Simulation summary

formula  space group  case  functional  remark  result
Na2MnSnS4  I-4  -  r²SCAN  -  formation energy -1.05 eV per atom
rhombohedral Nb3Mo3Al2 intermetallic  R32  -  PBEsol+DMFT  -  largest lasting moment of a d shell in the paramagnet 0.121 μB; largest instantaneous moment of a d shell 1.769 μB; mass enhancement of the quasiparticles 1.119
CsLiSnS2  C2/m  -  PET-OMAD-S (machine-learned potential)  -  volume 27.7 Å³ per atom
tetragonal calcium magnesium fluoride (CaMgF4)  I4_1/a  -  SevenNet-0 (machine-learned potential)  -  formation energy -3.67 eV per atom
monoclinic In2Ga2S5Se  C2  under uniaxial strain of -4.5% in the [100] direction, other dimensions fixed  GGA-PBEsol  without LO-TO splitting  highest zone-center phonon 375 cm⁻¹
orthorhombic WNb2Mo3 intermetallic  Amm2  -  HSE12s  -  density of states within about 0.2 eV of the Fermi level 0.407 states/eV per atom
orthorhombic strontium lead telluride (SrPb2Te3)  Immm  -  HSE  -  lattice constant a 4.657 Å; lattice constant b 6.571 Å; lattice constant c 14.01 Å; density 6.856 g/cm³; mean distance to the nearest neighbour 3.270 Å; mean distance from Sr to its 6 nearest neighbours 3.320 Å
tetragonal cadmium indium aluminum selenide (CdInAlSe4)  I-4  -  BLYP  -  formation energy -0.86 eV per atom
hexagonal molybdenum vanadium carbide (MoVC2)  P6_3/mmc  -  PET-OMat-S (machine-learned potential)  -  lowest optical phonon at the zone centre (negative if imaginary) 136.2 cm⁻¹
rhombohedral magnesium calcium oxide (MgCaO2)  R-3m  -0.8% equibiaxial strain in (0001)  DFT-LDA  -  energy relative to the unstrained cell 1.379 meV/atom; mean in-plane stress, positive in tension -2.520 GPa
tetragonal MgAg2SiS4  I-4  -  GGA-PBEsol  -  volume 21.1 Å³ per atom
Mg2CdZn2Se5  I-4m2  -  GGA-PBEsol  -  formation energy -0.85 eV per atom